Calculated properties

According to RPBE, copper at the [11̄0] tilt Σ11 (113) symmetric coincidence-site-lattice grain boundary in FCC Al (Γ = 1/0.93 atoms/nm²) (remark: the same calculation in r2SCAN missed its lab check) has a segregation energy from a substitutional site in bulk Al (negative if bound) (most stable site) of -0.05 eV.

According to r²SCAN, Cu at the coincidence interface of Al(111) with Al2-terminated α-Al2O3(0001) (most stable interstitial site, one solute atom per 0.83 nm², matched at 3:1 surface cells, rotated by 30°, Al2O3 strained by 2.8% and 2.8%) (remark: not checked against measurements; an idealized interface, with no sites tried inside the Al2O3; the interface's composition is only metastable) has a segregation energy from a substitutional site in bulk Al (negative if bound) of 1.21 eV.